First-principles data

* BrClNa₂ (112̄0) surface (R3̄m), 4.0 Å thick film: HSE06@PBE electron affinity (EA) 1.81 eV